Simulation summary

Calculations on a (11-20)-oriented surface of Y4ZnC2Bi (space group P-6m2) (d_slab = 3.6 Å) with HSE06 (remark: doubtful: it includes the strain energy of another functional's geometry) yield a surface energy of 0.9 J/m².

With PET-OMat-S (machine-learned potential), we obtain for the (101) surface of Zr4GeSi (space group P4/mcc) (8.3 Å film) a surface energy of 1.8 J/m².

With rev-vdW-DF2, we obtain for a (0 1 0)-oriented surface of La2GaAl5 (space group Amm2) (d_slab = 9.9 Å) (remark: doubtful: it includes the strain energy of another functional's geometry) a surface energy of 1.3 J/m².

With r2SCAN, we obtain for a (1 0 1)-oriented surface of Y2ScIn2 (space group P4/mbm) (d_slab = 7.6 Å) a surface energy of 1.3 J/m².